orthorhombic CaSSe2Sn2 in Amm2, orthorhombic | mBEEF (remark: doubtful: the cell and its end members may not have kept one structure) | mixing enthalpy with respect to I4/mmm CaSn2S3 and I4/mmm CaSn2Se3: 3.432 meV/atom
orthorhombic Ca2SSe5Sn4 in Cmmm, orthorhombic | HISS | mixing enthalpy with respect to I4/mmm CaSn2S3 and I4/mmm CaSn2Se3: -1.450 meV/atom